We ran GGA-PBE on Co3PO7 (R3m) (constrained to the Fe3PO7 lattice) (remark: doubtful) and found that its mean density of states in a window of roughly ±0.4 eV centred on EF is 0.865 states/eV per atom, its spin polarisation near the Fermi level is -29.36 % and its max. atomic spin moment ms is 2.637 μ_B.